Relaxed structures from a DFT study of these cases:
- MoO2Cl2 adsorbed on a full inhibitor layer of butanal (bound by butanal → C4H7O* + ½ H2; 6.1 per nm²) on bare Co(0001)
- the reaction [C4H7O]* + MoO2Cl2 → Cl* + [C4H7O]MoO2Cl* at a full inhibitor layer of butanal (bound by butanal → C4H7O* + ½ H2; 6.1 per nm²) on bare Co(0001)
- the reaction MoO2Cl2 → MoO2Cl* + Cl* at a full inhibitor layer of butanal (bound by butanal → C4H7O* + ½ H2; 6.1 per nm²) on bare Co(0001)
- the reaction MoO2Cl2 → MoOCl2* + O* at a full inhibitor layer of butanal (bound by butanal → C4H7O* + ½ H2; 6.1 per nm²) on bare Co(0001)
- MoO2Cl2 adsorbed on a full inhibitor layer of butanal (bound by butanal → C4H7O* + ½ H2; 6.1 per nm²), less one molecule per cell, on bare Co(0001)
- the reaction [C4H7O]* + MoO2Cl2 → Cl* + [C4H7O]MoO2Cl* at a full inhibitor layer of butanal (bound by butanal → C4H7O* + ½ H2; 6.1 per nm²), less one molecule per cell, on bare Co(0001)
- the reaction MoO2Cl2 → MoO2Cl2* (between the inhibitors) at a full inhibitor layer of butanal (bound by butanal → C4H7O* + ½ H2; 6.1 per nm²), less one molecule per cell, on bare Co(0001)

They can include metastable forms and reference structures, such as a clean host or a free molecule. Learned potentials proposed many of the starting structures, and made any amorphous part.

A slab (C36Co112H63O9, net moment 198.3 μB), relaxed in r2SCAN+rVV10 with the first 56 atoms held:
220
Lattice="13.0347 0 0 -6.5174 11.2884 0 0 0 25" pbc="T T F"
Co 3.724 0.537 6
Co 10.242 0.537 6
Co -0.466 1.344 6
Co 6.052 1.344 6
Co 1.862 2.15 6
Co 8.38 2.15 6
Co 4.19 2.957 6
Co 10.707 2.957 6
Co 0 3.763 6
Co 6.517 3.763 6
Co 2.328 4.569 6
Co 8.845 4.569 6
Co -1.862 5.375 6
Co 4.655 5.375 6
Co 0.465 6.182 6
Co 6.983 6.182 6
Co -3.724 6.988 6
Co 2.793 6.988 6
Co -1.397 7.794 6
Co 5.121 7.794 6
Co 0.931 8.601 6
Co 7.448 8.601 6
Co -3.259 9.407 6
Co 3.259 9.407 6
Co -0.931 10.213 6
Co 5.586 10.213 6
Co -5.121 11.02 6
Co 1.397 11.02 6
Co 5.121 0.269 8.001
Co 11.638 0.269 8.001
Co 0.931 1.075 8.001
Co 7.448 1.075 8.001
Co 3.259 1.881 8.001
Co 9.776 1.881 8.001
Co -0.931 2.688 8.001
Co 5.586 2.688 8.001
Co 1.397 3.494 8.001
Co 7.914 3.494 8.001
Co 3.724 4.3 8.001
Co 10.242 4.3 8.001
Co -0.465 5.107 8.001
Co 6.052 5.107 8.001
Co 1.862 5.913 8.001
Co 8.38 5.913 8.001
Co -2.328 6.719 8.001
Co 4.19 6.719 8.001
Co 0 7.526 8.001
Co 6.517 7.526 8.001
Co -4.19 8.332 8.001
Co 2.328 8.332 8.001
Co -1.862 9.138 8.001
Co 4.655 9.138 8.001
Co 0.466 9.945 8.001
Co 6.983 9.945 8.001
Co -3.724 10.751 8.001
Co 2.793 10.751 8.001
Co 3.751 0.562 10.034
Co 6.081 1.339 10.035
Co 0.034 3.748 10.033
Co 4.647 5.377 10.014
Co 0.482 6.181 10.049
Co 0.937 8.596 10.047
Co -3.238 9.389 10.012
Co 3.273 9.396 10.025
Co -5.106 11.037 10.036
Co 10.26 0.547 10.061
Co -0.459 1.356 10.111
Co 1.879 2.154 10.073
Co 8.377 2.164 10.125
Co 4.211 2.971 10.073
Co 10.704 2.955 10.052
Co 6.537 3.781 10.078
Co 2.341 4.572 10.103
Co 8.846 4.574 10.093
Co -1.874 5.378 10.053
Co 6.99 6.189 10.055
Co -3.722 7 10.079
Co 2.804 6.987 10.067
Co -1.394 7.796 10.052
Co 5.137 7.786 10.07
Co 7.454 8.597 10.051
Co -0.935 10.217 10.068
Co 5.579 10.218 10.062
Co 1.411 11.031 10.056
Co -0.48 5.08 11.901
Co 7.008 9.932 11.923
Co 0.455 9.958 11.949
Co -3.668 10.751 11.895
Co 5.15 0.263 12.039
Co 0.962 0.996 12.049
Co 3.299 1.875 12.023
Co 9.812 1.915 12.034
Co 5.615 2.598 11.987
Co -0.923 2.736 12.042
Co 5.98 5.127 11.982
Co 8.33 5.943 12.013
Co -2.378 6.689 12.047
Co 4.178 6.708 12.01
Co -0.032 7.522 12.002
Co 6.541 7.514 12.027
Co 2.295 8.347 12.017
Co -4.165 8.405 12.036
Co -1.858 9.095 12.042
Co 4.645 9.084 12.034
Co 2.825 10.681 11.978
Co 11.679 0.196 12.083
Co 7.537 1.001 12.123
Co 1.383 3.5 12.058
Co 7.913 3.459 12.138
Co 3.718 4.296 12.087
Co 10.302 4.287 12.069
Co 1.848 5.933 12.05
O 9.938 0.473 13.6
C 8.739 1.042 13.623
C 2.705 3.786 13.633
C -2.96 5.779 13.602
C 1.28 7.95 13.586
O -0.185 0.747 13.738
C -0.621 1.97 13.695
O 2.346 2.511 13.689
O 6.516 3.243 13.713
C 6.118 4.479 13.711
O 9.071 4.935 13.695
O 0.887 6.697 13.681
C 4.496 8.435 13.801
C 8.089 8.522 13.754
C -1.599 10.943 13.776
O 4.201 7.226 13.982
O 7.171 7.678 13.975
O -1.567 9.695 13.999
H 0.791 9.712 14.685
H 5.008 1.559 14.758
H -1.246 6.009 14.824
H -3.47 9.593 14.85
H -5.049 10.348 14.795
C 2.492 4.535 14.925
H 2.939 5.529 14.853
C -2.322 6.202 14.906
C 1.255 8.738 14.874
C -4.536 9.38 14.931
H 3.546 0.645 15.009
C 4.642 0.55 14.968
C 8.342 1.516 15.002
C -0.882 2.583 15.047
H 8.633 2.575 15.034
H -0.506 3.612 15.04
H 1.41 4.705 15.017
H 6.524 6.097 14.985
H -2.394 7.297 14.959
C 4.75 9.257 15.044
H 5.753 9.687 14.956
H 4.089 10.129 15.004
H 7.256 1.532 15.087
H 11.06 2.68 15.121
C 6.037 5.124 15.06
H 2.298 8.963 15.109
H 4.988 5.376 15.241
H -0.487 8.017 15.885
H 7.684 4.12 15.977
H 10.068 0.794 16.064
H 0.747 1.648 16.076
H 4.045 3.566 16.064
H 10.214 4.473 16.086
H 0.916 6.989 16.07
C 0.59 8.034 16.053
C 8.982 0.784 16.175
H 12.275 0.778 16.205
C -0.329 1.783 16.221
C 2.983 3.8 16.17
C 6.636 4.319 16.205
C -2.9 5.561 16.162
H 9.066 5.78 16.221
H 2.167 11.021 16.163
H -0.25 11.267 16.244
C 5.175 0.012 16.291
H 2.47 2.841 16.253
H 6.158 3.338 16.276
C 4.588 8.478 16.346
H 7.111 8.507 16.32
C -4.872 8.783 16.293
H 5.309 7.657 16.367
H -4.316 7.849 16.417
H 3.608 7.991 16.358
H -1.664 10.263 16.41
H 3.256 5.604 17.344
H -5.054 10.691 17.31
H 5.11 1.87 17.42
C 2.752 4.637 17.42
H -1.122 5.826 17.377
C -2.192 6.049 17.418
C 0.899 8.673 17.401
C -4.548 9.729 17.439
H 0.603 9.722 17.437
C 4.736 0.846 17.486
H 3.646 0.903 17.546
C 8.592 1.419 17.504
H 8.901 2.468 17.54
C 6.531 5.057 17.532
H 7.034 6.027 17.482
H -2.293 7.132 17.533
H -3.478 9.928 17.502
C -0.611 2.456 17.555
H -0.169 3.454 17.595
H 1.687 4.84 17.562
H 1.965 8.626 17.631
C 4.747 9.363 17.574
H 5.721 9.858 17.584
H 3.985 10.146 17.598
H 7.51 1.397 17.655
H 11.349 2.566 17.722
H 5.49 5.242 17.804
H 0.368 8.156 18.204
H 9.059 0.902 18.345
H 3.118 4.132 18.317
H 6.991 4.485 18.341
H -2.6 5.576 18.314
H 5.102 0.417 18.422
H -0.203 1.878 18.387
H -4.865 9.312 18.398
H 4.66 8.783 18.496

A slab (C36Cl2Co112H63MoO11, net moment 197.2 μB), relaxed in r2SCAN+rVV10 with the first 56 atoms held:
225
Lattice="13.0347 0 0 -6.5174 11.2884 0 0 0 30" pbc="T T F"
Co 3.724 0.537 6
Co 10.242 0.537 6
Co -0.466 1.344 6
Co 6.052 1.344 6
Co 1.862 2.15 6
Co 8.38 2.15 6
Co 4.19 2.957 6
Co 10.707 2.957 6
Co 0 3.763 6
Co 6.517 3.763 6
Co 2.328 4.569 6
Co 8.845 4.569 6
Co -1.862 5.375 6
Co 4.655 5.375 6
Co 0.465 6.182 6
Co 6.983 6.182 6
Co -3.724 6.988 6
Co 2.793 6.988 6
Co -1.397 7.794 6
Co 5.121 7.794 6
Co 0.931 8.601 6
Co 7.448 8.601 6
Co -3.259 9.407 6
Co 3.259 9.407 6
Co -0.931 10.213 6
Co 5.586 10.213 6
Co -5.121 11.02 6
Co 1.397 11.02 6
Co 5.121 0.269 8.001
Co 11.638 0.269 8.001
Co 0.931 1.075 8.001
Co 7.448 1.075 8.001
Co 3.259 1.881 8.001
Co 9.776 1.881 8.001
Co -0.931 2.688 8.001
Co 5.586 2.688 8.001
Co 1.397 3.494 8.001
Co 7.914 3.494 8.001
Co 3.724 4.3 8.001
Co 10.242 4.3 8.001
Co -0.465 5.107 8.001
Co 6.052 5.107 8.001
Co 1.862 5.913 8.001
Co 8.38 5.913 8.001
Co -2.328 6.719 8.001
Co 4.19 6.719 8.001
Co 0 7.526 8.001
Co 6.517 7.526 8.001
Co -4.19 8.332 8.001
Co 2.328 8.332 8.001
Co -1.862 9.138 8.001
Co 4.655 9.138 8.001
Co 0.466 9.945 8.001
Co 6.983 9.945 8.001
Co -3.724 10.751 8.001
Co 2.793 10.751 8.001
Co -0.47 1.329 10.019
Co 6.038 1.352 10.029
Co 2.361 4.574 9.987
Co 6.997 6.171 10.027
Co -3.704 6.999 10.027
Co 2.812 7.004 10.035
Co -1.39 7.807 10.036
Co 5.586 10.224 10.014
Co -5.096 11.01 10.009
Co 3.732 0.557 10.071
Co 10.228 0.561 10.071
Co 1.876 2.15 10.057
Co 8.387 2.163 10.053
Co 10.674 2.946 10.107
Co 4.203 2.957 10.062
Co 0.016 3.768 10.07
Co 6.535 3.768 10.084
Co 8.866 4.571 10.081
Co -1.84 5.338 10.111
Co 4.684 5.39 10.069
Co 0.437 6.167 10.064
Co 5.146 7.801 10.062
Co 0.932 8.599 10.05
Co 7.473 8.582 10.06
Co -3.248 9.389 10.071
Co 3.263 9.426 10.062
Co -0.944 10.237 10.097
Co 1.387 11.04 10.056
Co -0.904 2.678 11.944
Co 3.743 4.338 11.949
Co 1.849 5.913 11.871
Co -2.312 6.729 11.93
Co 6.939 9.923 11.944
Co 11.591 0.23 11.975
Co 7.41 1.109 11.982
Co 0.886 1.151 11.979
Co 3.272 1.919 12.045
Co 5.591 2.683 12.004
Co 7.95 3.471 12.036
Co 1.475 3.567 11.968
Co 8.435 5.961 11.962
Co 4.242 6.714 12.048
Co 0.013 7.538 12.019
Co 6.526 7.481 11.989
Co 2.337 8.293 11.992
Co -1.853 9.114 12.032
Co 4.64 9.112 11.997
Co 0.47 9.881 11.998
Co -3.68 10.747 11.979
Co 2.768 10.708 12.008
Co 5.102 0.287 12.113
Co 9.751 1.798 12.143
Co 6.088 5.097 12.078
Co -4.22 8.313 12.075
Co 10.314 4.263 12.233
Co -0.449 5.093 12.309
O -5.157 11.047 13.066
O -1.03 3.621 13.579
C 9.195 5.344 13.582
C 3.951 8.478 13.621
O 1.542 10.469 13.649
C 7.5 0.358 13.658
O 3.183 7.428 13.682
C 2.275 3.727 13.82
O 8.908 4.078 13.752
C 5.993 4.367 13.824
C 8.001 8.387 13.826
C -1.982 10.898 13.822
O 11.284 0.485 13.948
O 2.686 2.413 13.897
O 5.615 3.172 13.948
C 0.155 7.208 13.877
O 6.856 7.875 13.91
C 10.412 1.383 13.954
O -1.854 9.65 13.963
O -0.041 5.985 14.062
Mo 0.554 2.734 14.193
H 3.732 5.218 14.39
H -2.703 6.929 14.416
C 2.894 4.667 14.828
C -3.367 6.129 14.772
H 2.996 0.461 14.895
H 6.995 5.915 14.89
H 1.238 8.711 14.892
C 4.243 9.139 14.938
H 5.163 9.718 14.868
H -4.506 10.075 14.91
C 4.081 0.371 15.027
C 7.189 0.9 15.011
H 4.404 1.409 14.969
H 7.541 1.929 15.032
H 3.444 9.884 15.043
H 6.116 1.032 15.09
H 10.679 3.033 15.143
C 6.324 5.092 15.108
H 2.144 5.422 15.058
H 8.779 6.651 15.138
C 0.406 8.039 15.101
C -4.511 9.001 15.1
H -3.472 8.713 15.238
H -0.467 8.698 15.183
C 10.18 2.073 15.285
H 9.138 2.351 15.383
H 5.387 5.573 15.415
Cl 0.808 0.84 15.597
H -1.777 4.994 15.647
H 4.332 3.485 15.885
H 7.81 3.796 15.933
C -2.739 5.408 15.947
H 2.274 11.163 15.965
C 3.357 3.921 16.088
H 5.084 7.532 16.077
H 3.332 7.597 16.119
C 4.232 8.212 16.147
H 6.666 9.13 16.12
H 0.752 10.366 16.125
C 7.737 0.059 16.151
C 6.847 4.208 16.239
H 2.695 3.078 16.28
Cl 0.23 3.802 16.297
H 9.668 4.573 16.256
H 1.571 6.733 16.349
C 7.648 8.702 16.312
H 6.181 3.356 16.385
H -0.128 6.455 16.45
C 0.611 7.249 16.388
H 7.487 7.623 16.401
C -2.157 11.034 16.389
H 11.774 1.237 16.47
H -2.717 10.107 16.486
H -1.11 10.751 16.474
C 10.714 1.439 16.571
H 10.247 0.474 16.759
H -2.072 7.288 16.811
C -2.554 6.358 17.123
H 3.98 5.704 17.186
C 3.399 4.792 17.334
H 2.928 0.985 17.447
H 7.719 5.787 17.445
C 3.978 0.697 17.516
C 7.548 0.687 17.523
H 4.569 1.616 17.475
H 7.804 1.746 17.513
C 7.012 4.964 17.549
C 4.288 8.986 17.458
H 5.162 9.639 17.508
H 2.389 5.082 17.63
H -3.509 6.628 17.575
C 0.559 8.116 17.637
C -4.862 9.248 17.631
H 3.406 9.62 17.574
H -4.809 10.337 17.614
H 11.165 3.223 17.712
H -0.387 8.662 17.708
H 1.365 8.852 17.656
C 10.508 2.357 17.774
H 6.518 0.606 17.867
H 9.483 2.721 17.856
H 6.065 5.381 17.893
H -1.932 5.907 17.899
H -3.868 8.864 17.872
H 3.845 4.245 18.168
H 8.185 0.204 18.268
H 7.393 4.306 18.334
H 4.323 8.307 18.313
H 7.504 8.962 18.447
H 4.143 0.235 18.493
H 0.655 7.501 18.535
H 10.743 1.827 18.7

A slab (C36Cl2Co112H63MoO11, net moment 197.8 μB), relaxed in r2SCAN+rVV10 with the first 56 atoms held:
225
Lattice="13.0347 0 0 -6.5174 11.2884 0 0 0 30" pbc="T T F"
Co 3.724 0.537 6
Co 10.242 0.537 6
Co -0.466 1.344 6
Co 6.052 1.344 6
Co 1.862 2.15 6
Co 8.38 2.15 6
Co 4.19 2.957 6
Co 10.707 2.957 6
Co 0 3.763 6
Co 6.517 3.763 6
Co 2.328 4.569 6
Co 8.845 4.569 6
Co -1.862 5.375 6
Co 4.655 5.375 6
Co 0.465 6.182 6
Co 6.983 6.182 6
Co -3.724 6.988 6
Co 2.793 6.988 6
Co -1.397 7.794 6
Co 5.121 7.794 6
Co 0.931 8.601 6
Co 7.448 8.601 6
Co -3.259 9.407 6
Co 3.259 9.407 6
Co -0.931 10.213 6
Co 5.586 10.213 6
Co -5.121 11.02 6
Co 1.397 11.02 6
Co 5.121 0.269 8.001
Co 11.638 0.269 8.001
Co 0.931 1.075 8.001
Co 7.448 1.075 8.001
Co 3.259 1.881 8.001
Co 9.776 1.881 8.001
Co -0.931 2.688 8.001
Co 5.586 2.688 8.001
Co 1.397 3.494 8.001
Co 7.914 3.494 8.001
Co 3.724 4.3 8.001
Co 10.242 4.3 8.001
Co -0.465 5.107 8.001
Co 6.052 5.107 8.001
Co 1.862 5.913 8.001
Co 8.38 5.913 8.001
Co -2.328 6.719 8.001
Co 4.19 6.719 8.001
Co 0 7.526 8.001
Co 6.517 7.526 8.001
Co -4.19 8.332 8.001
Co 2.328 8.332 8.001
Co -1.862 9.138 8.001
Co 4.655 9.138 8.001
Co 0.466 9.945 8.001
Co 6.983 9.945 8.001
Co -3.724 10.751 8.001
Co 2.793 10.751 8.001
Co -0.486 1.337 9.972
Co 6.051 1.349 10.038
Co 1.89 2.179 10.005
Co 7.001 6.182 10.043
Co 2.806 6.979 10.027
Co -1.408 7.808 10
Co 3.28 9.407 10.028
Co -5.097 10.985 10.004
Co 3.727 0.547 10.069
Co 10.225 0.562 10.063
Co 8.381 2.156 10.079
Co 4.217 2.969 10.061
Co 10.661 2.966 10.08
Co -0.003 3.769 10.078
Co 6.53 3.774 10.085
Co 2.342 4.567 10.078
Co 8.849 4.583 10.089
Co -1.837 5.373 10.095
Co 4.657 5.372 10.068
Co 0.458 6.174 10.071
Co -3.71 6.997 10.069
Co 5.134 7.774 10.066
Co 0.929 8.634 10.059
Co 7.474 8.6 10.087
Co -3.24 9.419 10.055
Co -0.912 10.236 10.113
Co 5.605 10.206 10.054
Co 1.382 11.039 10.088
Co 0.928 1.095 11.781
Co -1.004 2.591 11.941
Co 2.335 8.295 11.923
Co 11.603 0.209 11.974
Co 7.437 1.07 12.045
Co 3.324 1.895 11.987
Co 5.623 2.649 12.031
Co 7.909 3.432 12.041
Co 6.052 5.145 12.021
Co 1.895 5.9 11.97
Co 8.405 5.937 12.027
Co -2.271 6.725 12.015
Co 4.206 6.714 12.031
Co 6.546 7.526 11.982
Co 0.004 7.553 11.955
Co -4.13 8.341 12.04
Co -1.859 9.104 12.02
Co 4.652 9.111 12.006
Co 2.821 10.675 11.959
Co -3.688 10.783 12.038
Co 5.12 0.294 12.061
Co 1.452 3.438 12.057
Co 3.737 4.309 12.069
Co 10.238 4.32 12.067
Co 6.968 9.966 12.066
Co 9.764 1.84 12.177
Co -0.441 5.069 12.209
Co 0.475 9.87 12.178
O 1.314 0.061 13.274
O -0.034 3.426 13.308
C 0.869 7.147 13.599
C 7.919 0.414 13.734
C 2.681 3.218 13.705
O 6.645 3.222 13.741
C 6.471 4.504 13.73
O 9.322 5.218 13.734
C -2.581 5.874 13.658
O 0.844 5.851 13.678
O 1.81 10.469 13.678
O 11.851 1.075 13.844
C 10.804 1.864 13.769
C 8.199 8.324 13.78
C 4.463 8.527 13.789
O -0.954 9.625 13.805
C -1.53 10.777 13.767
O 7.006 7.927 13.883
O 3.01 1.933 14.002
O 4.167 7.323 13.984
Mo 0.986 1.898 14.21
H 3.971 4.888 14.207
C 3.207 4.241 14.683
H 1.971 8.58 14.726
H 2.385 4.912 14.916
H 7.31 6.023 14.902
H -1.411 7.086 14.928
C 1.154 7.872 14.883
H 5.66 9.916 14.851
H 3.965 10.222 14.913
H 3.4 0.127 14.985
C 10.561 2.651 15.019
H 9.583 3.126 14.969
H -1.735 3.462 14.987
H -0.976 5.403 14.965
C -1.841 6.078 14.955
H 0.286 8.523 15.032
C 4.697 9.41 14.984
H -4.026 9.815 14.96
C 4.483 0.031 15.07
C 7.733 0.902 15.147
H 4.791 1.077 15.118
C 6.633 5.187 15.061
H -3.172 8.3 15.087
C -4.173 8.737 15.058
H 6.695 1.225 15.25
H 8.293 1.825 15.279
H 5.675 5.67 15.289
H 4.771 3.203 15.72
C 3.779 3.597 15.946
H 8.114 3.924 15.939
H 0.999 10.248 16.025
Cl 1.126 0.433 16.109
Cl 0.571 3.457 16.051
H 0.701 6.177 16.134
H 2.391 6.571 16.053
C 1.397 7.015 16.117
H 2.608 10.828 16.065
H 3.166 2.736 16.215
C 7.131 4.312 16.211
H 10.028 4.834 16.249
C -2.659 5.863 16.217
H -3.556 6.479 16.184
H 7.112 9.066 16.192
C 1.577 11.15 16.202
H 10.135 0.993 16.316
H 11.806 1.461 16.305
C 10.792 1.856 16.308
H 6.493 3.437 16.328
H 7.658 7.42 16.26
H 5.361 7.877 16.318
C 8.003 8.453 16.288
C 4.614 8.674 16.317
H 3.651 8.169 16.382
H -2.236 9.645 16.415
H -0.658 10.36 16.44
C -1.713 10.6 16.373
H 4.276 5.504 16.895
C 3.808 4.546 17.133
C 1.274 7.815 17.408
H 3.324 0.392 17.542
H 4.904 1.147 17.529
H 2.788 4.748 17.465
C 7.233 5.046 17.544
H -0.96 5.544 17.525
C -1.854 6.169 17.47
H -1.529 7.211 17.484
H 0.301 8.307 17.479
H 2.033 8.594 17.486
C 4.81 9.584 17.523
H 5.748 10.14 17.463
C 4.393 0.18 17.558
C 7.892 0.358 17.624
C 10.593 2.671 17.577
H 9.598 3.123 17.633
H -1.701 3.465 17.644
H 8.054 5.763 17.556
C -4.393 8.739 17.636
H 4.007 10.319 17.607
H 6.873 0.709 17.783
H 6.316 5.59 17.778
H -3.462 8.191 17.783
H -4.186 9.801 17.76
H 8.561 1.185 17.857
H 4.352 4.104 17.971
H 1.378 7.162 18.278
H 1.566 10.85 18.347
H 7.409 4.337 18.356
H -2.446 5.99 18.37
H 7.957 8.444 18.436
H 4.818 9.001 18.447
H 10.716 2.031 18.454
H -1.879 10.987 18.507

A slab (C36Cl2Co112H63MoO11, net moment 197.1 μB), relaxed in r2SCAN+rVV10 with the first 56 atoms held:
225
Lattice="13.0347 0 0 -6.5174 11.2884 0 0 0 30" pbc="T T F"
Co 3.724 0.537 6
Co 10.242 0.537 6
Co -0.466 1.344 6
Co 6.052 1.344 6
Co 1.862 2.15 6
Co 8.38 2.15 6
Co 4.19 2.957 6
Co 10.707 2.957 6
Co 0 3.763 6
Co 6.517 3.763 6
Co 2.328 4.569 6
Co 8.845 4.569 6
Co -1.862 5.375 6
Co 4.655 5.375 6
Co 0.465 6.182 6
Co 6.983 6.182 6
Co -3.724 6.988 6
Co 2.793 6.988 6
Co -1.397 7.794 6
Co 5.121 7.794 6
Co 0.931 8.601 6
Co 7.448 8.601 6
Co -3.259 9.407 6
Co 3.259 9.407 6
Co -0.931 10.213 6
Co 5.586 10.213 6
Co -5.121 11.02 6
Co 1.397 11.02 6
Co 5.121 0.269 8.001
Co 11.638 0.269 8.001
Co 0.931 1.075 8.001
Co 7.448 1.075 8.001
Co 3.259 1.881 8.001
Co 9.776 1.881 8.001
Co -0.931 2.688 8.001
Co 5.586 2.688 8.001
Co 1.397 3.494 8.001
Co 7.914 3.494 8.001
Co 3.724 4.3 8.001
Co 10.242 4.3 8.001
Co -0.465 5.107 8.001
Co 6.052 5.107 8.001
Co 1.862 5.913 8.001
Co 8.38 5.913 8.001
Co -2.328 6.719 8.001
Co 4.19 6.719 8.001
Co 0 7.526 8.001
Co 6.517 7.526 8.001
Co -4.19 8.332 8.001
Co 2.328 8.332 8.001
Co -1.862 9.138 8.001
Co 4.655 9.138 8.001
Co 0.466 9.945 8.001
Co 6.983 9.945 8.001
Co -3.724 10.751 8.001
Co 2.793 10.751 8.001
Co 10.243 0.543 10.038
Co -0.462 1.345 10.022
Co 6.059 1.36 10.041
Co 1.87 2.159 10.047
Co 8.366 2.165 10.046
Co 10.694 2.952 10.036
Co 0.003 3.782 10.031
Co -1.851 5.378 10.031
Co 4.676 5.382 10.03
Co -1.39 7.816 10.048
Co 5.158 7.777 10.048
Co 0.94 8.606 10.04
Co 3.253 9.398 10.043
Co 3.718 0.54 10.085
Co 4.205 2.969 10.064
Co 6.519 3.773 10.087
Co 2.34 4.579 10.053
Co 8.822 4.592 10.074
Co 0.458 6.198 10.079
Co 7.008 6.17 10.074
Co -3.73 7.016 10.105
Co 2.806 7.004 10.074
Co 7.492 8.599 10.117
Co -3.26 9.411 10.126
Co -0.92 10.223 10.065
Co 5.6 10.202 10.059
Co -5.099 11.006 10.085
Co 1.385 11.03 10.06
Co 0.89 1.105 11.92
Co 10.252 4.327 11.91
Co 4.631 9.121 11.942
Co 2.784 10.751 11.92
Co 11.625 0.226 11.951
Co 5.122 0.306 12.011
Co 7.483 1.044 12.048
Co 9.812 1.872 12.031
Co 3.266 1.952 12.009
Co -0.967 2.652 11.969
Co 5.603 2.675 12.014
Co 7.94 3.443 12.02
Co 1.363 3.515 12.005
Co 3.709 4.364 12.028
Co -0.484 5.069 12.02
Co 1.835 5.953 11.962
Co -2.309 6.734 11.956
Co 4.207 6.721 11.984
Co 6.529 7.481 11.974
Co -1.85 9.147 12.008
Co 0.47 9.918 12.012
Co 6.977 9.948 12.043
Co 6.034 5.074 12.066
Co -0.002 7.536 12.057
Co 2.325 8.331 12.095
Co 8.451 5.89 12.161
Co -3.685 10.792 12.155
Co -4.215 8.279 12.288
C 11.1 1.95 13.506
O 2.366 2.704 13.634
C 2.66 3.985 13.592
O -2.575 9.862 13.737
C -2.199 11.114 13.67
C 7.5 0.371 13.814
C 5.711 4.393 13.831
C 8.824 5.022 13.833
C -0.478 6.932 13.763
C 3.07 8.095 13.822
Cl 1.125 0.082 13.949
O 8.399 3.835 13.934
O 4.016 7.261 13.87
O 6.653 7.751 13.923
O 11.337 0.659 14.006
O 5.538 3.154 13.96
O -0.545 5.675 13.951
C 7.829 8.186 13.966
O 0.674 10.448 13.956
H -2.189 3.898 14.291
C 11.078 2.906 14.651
H -0.368 8.794 14.824
H 3.524 1.344 14.881
H 8.846 1.502 14.938
H -0.017 3.713 14.932
C 2.493 4.686 14.916
H 1.576 5.291 14.87
H -2.492 5.625 14.904
C 4.313 0.59 14.964
H 5.232 1.176 15.017
H 7.225 2.07 15.027
H 3.301 5.407 15.028
H 6.838 5.681 15.031
C -0.75 7.786 14.976
H -1.842 7.9 14.996
C 7.819 1.152 15.059
C 5.872 5.183 15.106
C 9.463 5.592 15.088
H 5.173 6.021 15.092
H 3.036 9.719 15.127
H 9.186 6.635 15.157
C 2.674 8.685 15.151
H 1.592 8.785 15.196
H -0.056 2.069 15.334
H 10.271 2.586 15.314
C -0.657 2.991 15.439
C -4.75 8.586 15.367
H -4.934 9.658 15.431
H -3.667 8.499 15.463
O 5.43 9.704 15.522
Mo 12.031 0.081 15.724
H 1.601 3.048 16
H 3.31 3.077 16.073
C 2.438 3.729 16.106
H 4.311 7.79 16.2
H -1.676 10.236 16.244
H -3.384 10.582 16.202
C -2.403 11.05 16.226
H 9.564 3.829 16.316
H 0.807 7.063 16.273
C -0.278 7.179 16.291
H 6.469 7.979 16.335
C 7.657 0.405 16.378
H 6.524 3.572 16.363
H 4.818 3.81 16.358
C 5.759 4.349 16.376
C 9.161 4.834 16.382
H -0.68 6.169 16.375
H 2.797 6.946 16.402
C 3.244 7.941 16.355
H 1.854 10.873 16.419
H 0.149 11.238 16.422
H 8.089 4.691 16.467
H 7.754 6.828 16.478
C 7.539 7.891 16.504
O 10.741 0.508 16.741
C -0.847 3.355 16.902
H -1.144 4.395 16.99
Cl 0.739 0.474 17.208
H 11.417 2.743 17.371
C 2.366 4.446 17.444
C 4.224 0.605 17.488
H 5.173 1.142 17.538
H 3.422 1.344 17.532
H 8.858 1.782 17.545
H 0.069 3.22 17.471
H 1.481 5.084 17.506
C -0.685 8.016 17.494
H -1.77 8.14 17.539
H -0.244 9.014 17.45
C 7.876 1.309 17.585
H 7.124 2.097 17.647
H 3.238 5.078 17.611
H -2.324 5.829 17.56
H 5.198 6.034 17.637
C 5.847 5.154 17.669
C 9.681 5.489 17.656
C 3.016 8.665 17.673
H 3.504 9.641 17.678
H 6.856 5.509 17.876
C 7.892 8.444 17.88
H 1.953 8.825 17.869
H 9.091 6.353 17.95
H -4.061 8.54 18.018
H 7.457 9.427 18.037
H 2.314 3.729 18.267
H -0.362 7.55 18.428
H -2.374 11.271 18.382
H 7.828 0.732 18.512
H 5.538 4.542 18.52
H 9.65 4.775 18.483
H 3.42 8.084 18.506
H 7.514 7.787 18.667
